Simulation summary

## BiAsO4 in P21/c, W on As's site, in the growth that favours it most
r2SCAN with HSE06 band edges results
formation energy E_f of the defect with charge +1 for a Fermi level at the top of the valence band: -2.12 eV
formation energy E_f of the defect with charge 0 for a Fermi level at the top of the valence band: 1.92 eV
formation energy E_f of the defect with charge -1 for a Fermi level at the top of the valence band: 4.14 eV

## Li15Au4 in I-43d, cubic, 197Au Mössbauer spectrum
r²SCAN results
ΔE_Q(Au): -0.27 mm/s
principal component of the electric field gradient at the gold site: -2.56 ×10²¹ V/m²
asymmetry parameter of the electric field gradient at Au: 0.00

## MgSn2O5 in Cmcm, orthorhombic, Ce_Mg, defect formation energy minimized over growth conditions
r2SCAN with HSE06 band edges results
remark: further charges may be stable
defect formation energy with E_F halfway between the VBM and CBM: -0.30 eV

## Na2V3SeS6 in Amm2
r²SCAN results
effective mass of holes in the a direction: 2.3 m_0
m*_h,∥c: 3.2 m_0
m_h* (∥ b): 4.4 m_0

## LiLaP4O12 in C2/c, electrons
HSE06 + spin-orbit coupling results
Seebeck coefficient (1e+18 cm⁻³ doping, 300 K): -415 μV K⁻¹
Seebeck coefficient (1e+19 cm⁻³ doping, 300 K): -223 μV K⁻¹
Seebeck coefficient (1e+20 cm⁻³ doping, 300 K): -74 μV K⁻¹
Seebeck coefficient (1e+21 cm⁻³ doping, 300 K): -2 μV K⁻¹

## Pd5Au2 in C2/c, monoclinic
r²SCAN results
principal component of the electric field gradient at the gold site: -0.65 ×10²¹ V/m²
asymmetry parameter of the electric field gradient at Au: 0.97
Au NQCC (absolute value): 8.56 MHz
maximum gold nuclear quadrupole resonance (NQR) frequency: 4.90 MHz

## V3Ru4Ga in Pmmm, orthorhombic
r²SCAN results
spin-wave stiffness: 1170 meV Å²
exchange stiffness: 6.0 pJ/m

## Ca2Ge7O16 in P-4b2, tetragonal, Ca_i, defect formation energy minimized over growth conditions
r2SCAN with HSE06 band edges results
remark: further charges may be stable
defect formation energy with E_F halfway between the VBM and CBM: -0.87 eV

## CuMnInSe3 in Cm, monoclinic
r2SCAN+rVV10 results
square root of the a-axis mean-square displacement of Cu at 298 K: 0.145 Å
Cu rms displacement from equilibrium along b, ⟨u_b²⟩^(1/2), at 298 K: 0.140 Å
r.m.s. amplitude of thermal vibration of Cu along the c-axis at T = 298 K: 0.152 Å
square root of the a-axis mean-square displacement of Mn at 298 K: 0.127 Å
Mn rms displacement from equilibrium along b, ⟨u_b²⟩^(1/2), at 298 K: 0.135 Å
r.m.s. amplitude of thermal vibration of Mn along the c-axis at T = 298 K: 0.125 Å

## Zn2VN3 in Cmc21, Si on V's site, in equilibrium with the phases into which the crystal would decompose
r2SCAN with HSE06 band edges results
defect formation energy with E_F halfway between the VBM and CBM: 1.17 eV

## rhombohedral perovskite LaAlO3, Ca_La–H_i pair
PBE0 results
trap level E_t − E_v (+1/0): 0.54 eV
trap level E_t − E_v (0/-2): 4.96 eV

## AuRhF6 in C2/m, monoclinic
r2SCAN+rVV10 shifted to the HSE06 gap results
589 nm refractive index: 0.83

## ZnSn0.25Si0.75P2 in I-42d, tetragonal, random alloy
HSE results
theoretical E_g bowing factor: 0.09 eV

## CuGaS2(101)/ZnGeP2(101) heterojunction, fit 2
r2SCAN+rVV10 results
remark: this method missed its lab check
valence band offset (film relative to the substrate): -0.14 eV
conduction band offset (film relative to the substrate): -0.25 eV

## Cr2Ni5Ir in Pbam, orthorhombic
r2SCAN + spin-orbit coupling results
Cr orbital moment for magnetization along the b axis: 0.005 μ_B
Ir orbital moment for magnetization along the b axis: 0.139 μ_B
orbital moment per Cr atom (M ∥ a): 0.000 μ_B
orbital moment per Ir atom (M ∥ a): 0.140 μ_B

## La2CuSi2 in C2/m, monoclinic
r²SCAN results
plasma frequency ω_p: 1.59 eV
v_F,rms: 3.05 ×10⁵ m/s
resistivity–mean free path product (ρλ): 67.0 ×10⁻¹⁶ Ω m²
smallest intraband plasma frequency: 1.20 eV
maximum plasma frequency: 1.92 eV
ρλ product along the best axis: 51.6 ×10⁻¹⁶ Ω m²

## V5Ru2Ir in I4/mmm, tetragonal
r²SCAN results
Ir NQCC (absolute value): 227 MHz
maximum iridium nuclear quadrupole resonance (NQR) frequency: 114 MHz

## 3R-WSe2, Se_W
HSE results
trap level E_t − E_v (+1/0): 0.05 eV
trap depth E_c − E_t (+1/0): 1.49 eV
trap level E_t − E_v (0/-1): 0.77 eV
trap depth E_c − E_t (0/-1): 0.78 eV
trap level E_t − E_v (-1/-2): 1.34 eV
trap depth E_c − E_t (-1/-2): 0.20 eV

## SbAsTe3 in C2/m, monoclinic, holes
r2SCAN + spin-orbit coupling results
remark: The undoped crystal's own electrons and holes change the coefficient by 10 μV/K or more up to 10¹⁸ per cm³ at 300 K, up to 10¹⁹ at 600 K and up to 10²⁰ at 900 K, and the second set's often at heavier doping and lower temperature too. Those values, of which some even have their sign reversed, hang on the gap, and on giving electrons and holes the same relaxation time. r2SCAN usually makes a gap too narrow. HSE06 gives these bands a gap of 0.35 eV
Seebeck coefficient (1e+19 cm⁻³ doping, 900 K): -26 μV K⁻¹

## Sr5Au2Ge2 in Cmce, 197Au Mössbauer spectrum
r²SCAN results
ΔE_Q(Au): -1.10 mm/s
principal component of the electric field gradient at the gold site: -10.3 ×10²¹ V/m²
asymmetry parameter of the electric field gradient at Au: 0.24

## V2Rh3Cu in Cmmm, orthorhombic
r2SCAN + spin-orbit coupling results
magneto-crystalline anisotropy energy density K_MCA: 0.0018 MJ/m³
MCA energy: 0.0004 meV per magnetic atom

## In3CrS6 in R3, rhombohedral
r2SCAN + spin-orbit coupling results
m_L(Cr) with the spin axis along [−0.10 1 0.14]: -0.019 μ_B
m_L(Cr) with the spin axis along [0.65 1 −0.64]: -0.019 μ_B

## C24H12Cl4O8S8 in C2/m, monoclinic
r2SCAN+rVV10 shifted to the HSE06 gap results
E_onset (direct absorption, α = 10/μm): 1.15 eV
optical absorption coefficient for vertical transitions at a wavelength of 589 nm: 0.061 per μm

## Ca3N2 in R-3c, rhombohedral, holes
HSE06 + spin-orbit coupling results
peak thermoelectric power factor per relaxation time at 300 K: 34 ×10¹⁰ W/(m K² s)
peak thermoelectric power factor per relaxation time at 600 K: 49 ×10¹⁰ W/(m K² s)
peak thermoelectric power factor per relaxation time at 900 K: 51 ×10¹⁰ W/(m K² s)